Compound & Space group & System & Theory & Remark & Result \\
\hline
Cs1 Li1 O4 Te1 & I$\bar{4}$ & substitutional Ta impurity at the Te site, 1 out of 4 & DFT (PBE) & doubtful & substitutional energy -4.64 eV \\
intermetallic Fe$_3$Pt$_3$Pd$_2$Ni$_4$ & Pmm2 & substitutional Mn impurity at the Ni site (site 4 of 4), 25% Mn-doped & WC & - & electronic density of states near the Fermi level (within about 0.4 eV) 0.975 states/eV per atom; spin polarization near the Fermi level -43.43 %; total magnetic moment per cell 16.39 μB; largest on-site spin moment 3.489 μB \\